Calculations on tetragonal Ir4GaAl3 (space group P4/mmm) with DFT (r2SCAN) yield a calculated bandgap energy of 0.00 eV.
With r2SCAN+rVV10, we obtain for InP a bulk modulus of 71 GPa. Measurements on it find a bulk modulus of 71 GPa (cubic).
With DFT (r2SCAN), we obtain for tetragonal YbCmV2O8 (space group I-4m2) an enthalpy of formation of -3.11 eV/atom.
Calculations on rhombohedral BaNiIrCu (space group R3m) with DFT (r2SCAN) yield an interband ε_2 averaged over 800–2500 nm of 25.
Calculations on monoclinic KCu(HSeO3)2Br (space group P2/c) with r2SCAN+U yield a mean atomic volume of 15.1 Å³/atom.
Calculations on triclinic C8H20N2O4 (space group P-1) with r2SCAN+rVV10 yield an enthalpy of formation of -0.46 eV/atom.
Calculations on orthorhombic HfTaNb14 (space group Cmmm) with DFT (r2SCAN) yield a Hf 5d PDOS per atom integrated over occupied states of 3.0, an occupied Hf 5d band center relative to the Fermi level of -1.65 eV, a Ta 5d PDOS per atom integrated over occupied states of 3.9, an occupied Ta 5d band center relative to the Fermi level of -1.61 eV, a Nb 4d PDOS per atom integrated over occupied states of 4.2 and an occupied Nb 4d band center relative to the Fermi level of -1.63 eV.
Calculations on tetragonal CaLa3Bi2 (space group P-4m2) with r2SCAN+rVV10 yield a V_zz(Ca) of -2.22 ×10²¹ V/m², a calcium electric field gradient (EFG) asymmetry parameter of 0.00, a modulus of the calcium nuclear quadrupole coupling e²Qq/h of 2.19 MHz, a highest Ca NQR frequency of 0.470 MHz, a V_zz(Bi) of -5.58 ×10²¹ V/m² and a bismuth electric field gradient (EFG) asymmetry parameter of 0.76.